cubic TiIrCuAl in F-43m, (110) surface plane, film 8.5 angstroms in thickness | vdW-DF-cx | density of states within about 0.2 eV of the Fermi energy: 0.725 states/eV per atom
Ir<sub>2</sub>Co<sub>2</sub>NiAl<sub>5</sub>, slab model of the (110) surface, thickness ≈ 8 Å, indexed as {101} in the underlying tetragonal cell, Pt substituted for the outermost Al | LDA | density of states within about 0.2 eV of the Fermi energy: 0.716 states/eV per atom | spin polarization near the Fermi level: -20.55 % | largest single-site spin moment (m<sub>max</sub>): 1.062 Bohr magnetons
tetragonal ZnBr<sub>2</sub> in P4<sub>2</sub>/nmc, Bi<sub>Zn</sub> defect, on 1 of 8 sublattice sites | r2SCAN+D4 | computed largest energy gap near the Fermi level: 1.738 eV | computed energy separation between the highest filled and lowest empty states: 1.103 eV
Al2CS in I-42d, (110) surface, 7.1 Å film | HSE06 | electron affinity: 3.4 eV
triclinic La<sub>4</sub>Y<sub>3</sub>ScO<sub>12</sub> in P-1 | PBEsol | mean interatomic distance between yttrium and its 6 nearest neighbouring atoms: 2.240 angstrom
tetragonal CsLiMgS<sub>2</sub> in I-4m2, (100) surface plane, film 8.3 angstroms in thickness | SCAN+rVV10 | computed E<sub>g</sub>^dir: 3.574 eV
HfSn<sub>4</sub>SSe<sub>9</sub>, two-dimensional structure | LDA (remark: doubtful) | valence band maximum below the vacuum level: 6.1 eV
zircon-type ScVO<sub>4</sub> in I4<sub>1</sub>/amd, Au<sub>Sc</sub> defect, on 1 of 6 sublattice sites | HSE06 | energy of substitution: 12.1 eV